| Formula | System | Theory | Remark | Transition level above valence band of amorphous In2O3 (+5/+4) [eV] | Transition level above valence band of amorphous In2O3 (+4/+3) [eV] |
|---|---|---|---|---|---|
| O vacancy with added NH near the interface of amorphous HfO₂ on amorphous In₂O₃ | 1.0 Å from interface 1 on the amorphous HfO₂ side | HISS | one site in one model; a metastable level in HSE06; the passivant doesn't stay bonded at the defect; the defect moves or rebonds away from this site; a nearby site is lower; a lower state of another sort isn't counted; includes a wider rearrangement of the stack; its depth differs with its charge; the same calculation in HSE06 missed its lab check | 2.46 | 2.16 |